DFT results

YWN3 [C2/c]
functional: r2SCAN
hole mass (at 3° from c): 0.57 m_e
hole mass (at 3° from the normal to the bc plane): 1.9 m_e
hole mass (along b): 2.8 m_e

Sr4SbBr5 [Immm]
functional: r2SCAN+rVV10
hole mass (along a): 0.29 m_e
hole mass (along b): 3.3 m_e
hole mass (along c): 14 m_e